DFT results

LaLuV<sub>2</sub>O<sub>8</sub> (space group I-4m2) (+1% biaxial strain in (001), no Poisson relaxation) was studied in DD-r²SCANH, where its calculated direct gap E<sub>g</sub>,dir equals 5.579 eV.
Zn<sub>2</sub>Ge<sub>2</sub>P<sub>3</sub>As (space group C2) was studied in N12-SX, where its calculated direct gap E<sub>g</sub>,dir equals 2.175 eV.
SnGeO<sub>2</sub> (space group P4mm) was studied in HSE06, where its calculated direct gap E<sub>g</sub>,dir equals 2.771 eV.
KZn4P2As (space group P4/mmm) was studied in r²SCAN, where its calculated direct gap E<sub>g</sub>,dir equals 0.640 eV.
Within RS-DDH, Cd<sub>5</sub>S<sub>4</sub>Se (space group Imm2) is found to have a calculated direct gap E<sub>g</sub>,dir of 2.035 eV.
Within MN15, Ca<sub>2</sub>BiBr (space group R-3m) (+2% uniaxial strain parallel to [0001]) is found to have a calculated direct gap E<sub>g</sub>,dir of 1.752 eV.
Within rMGGAC, GaAlInB2N5 (space group Cm) (-2.4% biaxial strain in the (001) plane) (remark: doubtful: the run may have ended in a false, metastable or unconverged electronic or spin state) is found to have a calculated direct gap E<sub>g</sub>,dir of 2.441 eV.
AlB<sub>3</sub>N<sub>4</sub> (space group Pm) (-0.5% uniaxial strain parallel to [001]) was studied in DD-PBE0, where its calculated direct gap E<sub>g</sub>,dir equals 5.156 eV.
Cd4PbS4Se (space group R3m) (on the lattice of Cd4HgS4Se) was studied in r²SCAN0+SOC, where its calculated direct gap E<sub>g</sub>,dir equals 2.884 eV.
Experiment gives unstrained Hf3N4 (cubic Th3P4 type, I-43d) a band gap of 1.8 eV (nearly direct; spectroscopy combined with theory, soft X-ray spectroscopy). hafnium(IV) nitride (Hf<sub>3</sub>N<sub>4</sub>) (space group C2/m) (biaxially strained by -1.5% in the (001) plane) was studied in r²SCAN, where its calculated direct gap E<sub>g</sub>,dir equals 1.263 eV.
Mg<sub>2</sub>InAl<sub>3</sub>O<sub>8</sub> (space group R-3m) was studied in HSE06, where its calculated direct gap E<sub>g</sub>,dir equals 5.428 eV.
Mg<sub>3</sub>MoP<sub>4</sub> (space group Pmn2<sub>1</sub>) (+1% uniaxial strain parallel to [100]) was studied in B1WC, where its calculated direct gap E<sub>g</sub>,dir equals 1.664 eV.
SnSiS<sub>4</sub> (space group I-4) was studied in HSE06, where its calculated direct gap E<sub>g</sub>,dir equals 3.607 eV and its hole effective mass m<sub>h</sub>* harmonically averaged over directions equals 0.944 m_e.
Within HSE06, MoSeTe (space group R3m) (biaxially strained by -1.5% in the (0001) plane) is found to have a calculated direct gap E<sub>g</sub>,dir of 1.976 eV.
CsInS<sub>2</sub> (space group I4/mcm) was studied in CAM-B3LYP, where its calculated direct gap E<sub>g</sub>,dir equals 5.903 eV.
Within HSE06, SrCaAg<sub>2</sub>P<sub>2</sub> (space group P-3m1) is found to have a calculated direct gap E<sub>g</sub>,dir of 0.888 eV.
Within evGW@r²SCAN, CuYTe2 (space group R3m) (on the lattice of CuInTe2) is found to have a calculated direct gap E<sub>g</sub>,dir of 1.141 eV.
HfNBr (space group P4/nmm) was studied in HSE06, where its calculated direct gap E<sub>g</sub>,dir equals 3.664 eV.
Within DD-r²SCANH, LaScCN2O2 (space group P3m1) (on the lattice of LaYCN2O2) is found to have a calculated direct gap E<sub>g</sub>,dir of 5.204 eV.
Within vdW-DF-cx, CoI<sub>3</sub> (space group R-3) (P = 3 GPa) is found to have a calculated direct gap E<sub>g</sub>,dir of 0.482 eV.
Within evGW0@r²SCAN, Na<sub>2</sub>Ga<sub>2</sub>O<sub>2</sub>SSe (space group Pm) (biaxially strained by -1% in the (001) plane) is found to have a calculated direct gap E<sub>g</sub>,dir of 4.590 eV.
Al<sub>2</sub>PSb (space group R3m) (biaxially strained by -3% in the (10-10) plane) was studied in CAM-B3LYP, where its calculated direct gap E<sub>g</sub>,dir equals 3.489 eV.
Experiment gives CuGaSe2 (I-42d) a band gap of 1.6 eV. Within HLE17, chalcopyrite copper gallium diselenide is found to have a calculated direct gap E<sub>g</sub>,dir of 0.892 eV.
CdZn3Te4 (space group P-4m2) (-1.6% biaxial strain in the (001) plane) was studied in r²SCAN+D3(BJ), where its calculated direct gap E<sub>g</sub>,dir equals 1.547 eV.